Within PET-OMAD-S (machine-learned potential), Pt₃Cu₄ (R3m, #160) ((101̄0) in-plane biaxial strain of -1.5%) is found to have an energy difference ΔE with respect to the unstrained lattice of 6.408 meV per atom and a mean in-plane stress (negative in compression) of -5.307 GPa. Within PET-OMat-S (machine-learned potential), AgZnAs (P6₃mc, #186) is found to have an E_form of 0.0 eV/atom.